DFT results

SrLaPSe [No. 160], ε_biax = +0.8% in the (0001) plane / r²SCAN / static relative permittivity: 18.3